{"formula": "Cu2HgSSiTe3", "sg": "Cm", "case": "Ga on the Hg site, 1 in 4", "xc": "HSE06 hybrid DFT", "remark": "doubtful: it includes the strain energy of another functional's geometry", "ΔE_sub [eV]": 0.41}
{"formula": "In2MgSe4", "sg": "I-4", "case": "I on the Se site, 1 in 20", "xc": "r2SCAN meta-GGA", "ΔE_sub [eV]": 1.41}
{"formula": "D019 Fe3Ga", "sg": "P63/mmc", "case": "Mg on the Fe site, 1 in 18", "xc": "MACE-MPA-0 (machine-learned potential)", "ΔE_sub [eV]": 0.47}
{"formula": "SnGe2As4", "sg": "P-42m", "case": "Ga substituting for Sn, 1 in 4", "xc": "r2SCAN meta-GGA", "ΔE_sub [eV]": -0.02}
{"formula": "Cl3La4NS3", "sg": "P63mc", "case": "Ge on the N site, 1 in 4", "xc": "DFT (PBEsol)", "ΔE_sub [eV]": 6.26}
{"formula": "As2Se3", "sg": "C2/m", "case": "vanadium on the As site (3-fold site), 1 in 12", "xc": "TPSS", "remark": "doubtful: it includes the strain energy of another functional's geometry", "ΔE_sub [eV]": -0.76}
{"formula": "F3O3TeTl3", "sg": "R3", "case": "In on the Tl site (next to 3 F and 3 O), 1 in 9", "xc": "DFT (PBEsol)", "ΔE_sub [eV]": -0.28}
{"formula": "AuRuTi2", "sg": "P4/mmm", "case": "Zr on the Ti site, 1 in 16", "xc": "r2SCAN+SOC", "ΔE_sub [eV]": 0.03}
{"formula": "Ag12AuSn3", "sg": "Amm2", "case": "Zn on the Sn site (site 1 of 2), 1 in 6", "xc": "HSE06 hybrid DFT", "ΔE_sub [eV]": 0.04}
{"formula": "InGa3Se3S", "case": "Si substituting for Ga (next to 1 In, 1 S and 2 Se) in a sheet, 1 in 12", "xc": "r2SCAN meta-GGA", "remark": "doubtful", "ΔE_sub [eV]": 2.00}
{"formula": "gamma-O2Te", "case": "Be on the Te site, 1 in 8", "xc": "SevenNet-0 (machine-learned potential)", "ΔE_sub [eV]": -1.64}
{"formula": "monoclinic NbO4Y", "case": "Ag on the Y site, 1 in 8", "xc": "r2SCAN meta-GGA", "ΔE_sub [eV]": 12.30}
{"formula": "B6Co21Ga2", "sg": "Fm-3m", "case": "P on the B site, 1 in 6", "xc": "r2SCAN meta-GGA", "ΔE_sub [eV]": -0.43}
{"formula": "titanite-type CaGe2O5", "sg": "C2/c", "case": "Ir substituting for Ca, 1 in 4", "xc": "DFT (PBEsol)", "ΔE_sub [eV]": 9.13}
{"formula": "CdHg2Te3", "sg": "P3m1", "case": "Ga on the Hg site (site 3 of 4), 1 in 12", "xc": "HSE06 hybrid DFT", "remark": "doubtful", "ΔE_sub [eV]": 0.36}
{"formula": "Ba2Mg6Ga3", "sg": "P31m", "case": "Pb substituting for Ga, 1 in 9", "xc": "HSE06 hybrid DFT", "remark": "doubtful: it includes the strain energy of another functional's geometry", "ΔE_sub [eV]": -0.55}
{"formula": "As2GeTe4", "sg": "R-3m", "case": "Cl on the Ge site, 1 in 4", "xc": "optB88-vdW", "ΔE_sub [eV]": -0.26}
{"formula": "BSe3Te4Y8", "sg": "R-3m", "case": "P on the Te site (site 1 of 2), 1 in 8", "xc": "DFT (PBEsol)", "ΔE_sub [eV]": 0.85}
{"formula": "braggite PdPt3S4", "case": "Se on the S site, 1 in 16", "xc": "r2SCAN+rVV10", "ΔE_sub [eV]": 0.50}
{"formula": "La2Pd3InSi4", "sg": "P-4m2", "case": "Ag substituting for Pd (5-fold site), 1 in 12", "xc": "DFT (PBEsol)", "ΔE_sub [eV]": 1.73}
{"formula": "B2 IrAl", "sg": "Pm-3m", "case": "Pt substituting for Al, 1 in 16", "xc": "OFR2", "ΔE_sub [eV]": 2.81}
{"formula": "MgVO3", "sg": "Cmcm", "case": "Mo substituting for V, 1 in 6", "xc": "r2SCAN meta-GGA", "ΔE_sub [eV]": 3.05}
{"formula": "Hf4ScZn5", "sg": "P4/mmm", "case": "W on the Sc site, 1 in 4", "xc": "PET-OMat-S (machine-learned potential)", "ΔE_sub [eV]": 2.08}
{"formula": "TiMo3C2N2", "sg": "P3m1", "case": "Si substituting for C (next to 3 Mo and 3 Ti), 1 in 8", "xc": "PET-OMat-S (machine-learned potential)", "ΔE_sub [eV]": 2.34}